crystal	space group	case	theory	surface energy [J/m2]
RaB2O4	R3c	(01-12) slab	r2SCAN+rVV10	0.57